Simulation summary

Calculations on Ru_4 on the α-cristobalite SiO2(101) surface, surface F concentration 4.9 nm⁻² with r2SCAN+rVV10 (remark: this method missed its lab check; reactions weren't searched for, so a lower one may exist) yield an energy of a form that breaks surface bonds, relative to the lowest intact form of -0.70 eV.
With r2SCAN+rVV10, we obtain for Cu4 cluster on H-terminated Si(110) (one H per top Si atom) (remark: this method missed its lab check; reactions weren't searched for, so a lower one may exist) an energy of a form that breaks surface bonds, relative to the lowest intact form of -1.12 eV.
Calculations on Ta3 adsorbed on single-layer 1T-HfS2 with r2SCAN+rVV10 (remark: this method missed its lab check; reactions weren't searched for, so a lower one may exist) yield an energy of a form that breaks surface bonds, relative to the lowest intact form of -1.96 eV.
With GGA-PBEsol, we obtain for Ir_2 cluster on the clean RuO2(110) surface (remark: the slab's magnetism may be an artefact; the same calculation in r2SCAN+rVV10 missed its lab check; reactions weren't searched for, so a lower one may exist) an energy of a form that breaks surface bonds, relative to the lowest intact form of -1.04 eV.
With GGA-PBEsol, we obtain for a 5-atom Co cluster on bare β-Mo2N(001) (remark: the same calculation in r2SCAN+rVV10 missed its lab check; reactions weren't searched for, so a lower one may exist) an energy of a form that breaks surface bonds, relative to the lowest intact form of -0.48 eV.
Calculations on an adsorbed nickel cluster of 3 atoms on single-layer WSe2 with r2SCAN+rVV10 (remark: this method missed its lab check; reactions weren't searched for, so a lower one may exist) yield an energy of a form that breaks surface bonds, relative to the lowest intact form of -1.60 eV.
Calculations on a 4-atom Ir cluster on TiN(111), with a full layer of O in the places of the next N, and H on one O in three with r2SCAN+rVV10 (remark: an idealized termination; this method missed its lab check; reactions weren't searched for, so a lower one may exist) yield an energy of a form that breaks surface bonds, relative to the lowest intact form of -1.34 eV.
With r2SCAN+rVV10, we obtain for a 4-atom W cluster on monolayer 1T-PtSe2 (remark: this method missed its lab check; reactions weren't searched for, so a lower one may exist) an energy of a form that breaks surface bonds, relative to the lowest intact form of -8.02 eV.
With r2SCAN+rVV10, we obtain for a 4-atom Nb cluster on monolayer MoS2 (remark: this method missed its lab check; reactions weren't searched for, so a lower one may exist) an energy of a form that breaks surface bonds, relative to the lowest intact form of -4.50 eV.
With r2SCAN+rVV10, we obtain for an adsorbed gold cluster of 6 atoms on clean monoclinic HfO2(-111) (remark: this method missed its lab check; reactions weren't searched for, so a lower one may exist) an energy of a form that breaks surface bonds, relative to the lowest intact form of -0.09 eV.
With r2SCAN+rVV10, we obtain for W6 cluster on Pt(111) (remark: this method missed its lab check; reactions weren't searched for, so a lower one may exist) an energy of a form that breaks surface bonds, relative to the lowest intact form of -3.44 eV.
Calculations on W_5 cluster on the clean GaN(10-10) surface with r2SCAN+rVV10 (remark: this method missed its lab check; reactions weren't searched for, so a lower one may exist) yield an energy of a form that breaks surface bonds, relative to the lowest intact form of -1.44 eV.